{"formula": "Ga–Au pair (neutral atoms, isolated)", "case": "lowest-lying state found, rV(r)/(Z_1Z_2) in atomic units", "xc": "scalar-relativistic r2SCAN", "remark": "not checked against measurements", "screening function at r = 1.4 Å": 0.00115, "screening function at r = 1.5 Å": 0.000718, "screening function at r = 1.6 Å": 0.000416, "screening function at r = 1.8 Å": 5.3e-05, "screening function at r = 2 Å": -0.000123, "screening function at r = 2.2 Å": -0.000204}
{"formula": "amorphous phase of InGaZnO4 (3 K/ps quench)", "case": "Zn atom (bonded to 4 O; 3.38 Å from the defect) at interstitial H (charge -1; as a hydroxyl; nearest metals Zn at 2.2 Å, In at 2.6 Å, Ga at 2.6 Å, In at 2.7 Å and In at 2.8 Å)", "xc": "r2SCAN", "remark": "such values missed their lab check; a learned potential made the glass; metals trap two of the electrons, and in HSE06 such forms are almost never as stable as charge +1; includes a lasting rearrangement of the glass", "nuclear quadrupole coupling constant C_Q of ⁶⁷Zn [MHz]": -20.1, "quadrupolar asymmetry parameter ηQ": 0.89}
{"formula": "I⁻ + ZrCl3⁺ ion-pair channel of gas-phase ZrCl3I under electron impact", "xc": "CCSD(T)//ωB97X-D3(BJ)", "remark": "not checked against measurements", "thermochemical threshold at 0 K [eV]": 8.31}
{"formula": "a free-standing (100) film of 6 cation layers cut from rutile (P42/mnm) SnO2", "case": "2×1 cell, with 1 NH3 taken up on each face per 30 Å² cell", "xc": "one-shot HSE06 on r2SCAN+rVV10 orbitals and geometries", "remark": "not checked against measurements; sensitive to the arrangement of H; a one-shot gap may be too wide; the k-mesh can miss a band edge", "electron affinity χ (two-surface average) [eV]": 4.00, "calculated bandgap (counting any surface states) [eV]": 3.2}
{"formula": "Ga2O3 with an amorphous structure", "case": "O atom (bonded to 3 Ga; 3.52 Å from the defect) at an O vacancy (charge +2; the missing O was bonded to 3 Ga; nearest metals Ga at 1.8 Å, Ga at 2.2 Å, Ga at 2.4 Å, Ga at 2.4 Å and Ga at 3.2 Å)", "xc": "HSE06 on r2SCAN geometries", "remark": "such values missed their lab check; a learned potential made the glass; includes a lasting rearrangement of the glass", "C_Q (e²qQ/h) of ¹⁷O [MHz]": 5.83}
{"formula": "amorphous SiO2 with a surface OH density of 4.1 nm⁻²", "case": "reaction O-H* + SiH(NMe2)3 → O-Si(NMe2)3* + H2 (first ligand exchange), 1.45 nm² surface cell", "xc": "rev-vdW-DF2//r2SCAN+rVV10", "remark": "not checked against measurements; one patch of a glass that a learned potential made", "adsorption energy E_ads of the reactant (negative = exothermic) [eV]": -1.26, "reaction energy with reactants and products at infinite separation [eV]": -1.73, "ΔE from infinitely separated reactants to infinitely separated products for the best of the sites tested [eV]": -2.04, "reaction energy ΔEr before product desorption, referenced to the separated reactants [eV]": -1.56}
{"formula": "Pca2_1 HfO2 (100) slab in vacuum (4 cation layers)", "case": "polar c axis, bare surfaces", "xc": "LDA on r2SCAN+rVV10 geometries", "remark": "not checked against measurements", "surface energy (mean of both faces) [J/m2]": 1.9, "relative energy with the bulk monoclinic (P21/c) phase set to zero [meV per cation]": 789.7, "bulk energy difference ΔE, parent phase minus monoclinic (P21/c) phase [meV per cation]": 48.6, "abs. face-to-face vacuum-level offset [eV]": 0.00}
{"formula": "reaction Ru(cymene)* → Ru(cyclo[C(CH(CH2)(CH3))CHCHC(CH3)CHCH])* + H* on Ru(10-15)", "case": "cymene: p-cymene", "xc": "r2SCAN+rVV10//rev-vdW-DF2", "remark": "the same calculation in rev-vdW-DF2 missed its lab check", "forward barrier Ea,fwd, referenced to the adsorbed reactant [eV]": 0.46}